Task: estimate the ωB97M-V//ωB97X-D3(BJ) result for gaseous In(allyl)Me2 (name: (allyl)dimethylindium).
Answer: In-centred 5p character of the orbital holding the additional electron in the structurally rearranged anion 51 %, In-centred 5s character of the orbital holding the additional electron in the structurally rearranged anion 18 %, C-centred 2p character of the orbital holding the additional electron in the structurally rearranged anion 15 %, H-centred 1s character of the orbital holding the additional electron in the structurally rearranged anion 5 %, residual weight of the rearranged anion's excess-electron orbital after projection onto the occupied free-atom shells 7 % and rms radius of the added electron's orbital after rearrangement of the anion 2.4 Å

Q: What does ωB97M-V//ωB97X-D3(BJ) give for gaseous InCp (name: (cyclopentadienyl)indium) (remark: more diffuse functions might bind the anion more; the ion is at best metastable)?
A: The In-centred 5p character of the orbital holding the additional electron in the structurally rearranged anion is 91 %, the C-centred 2p character of the orbital holding the additional electron in the structurally rearranged anion is 5 % and the rms radius of the added electron's orbital after rearrangement of the anion is 3.2 Å.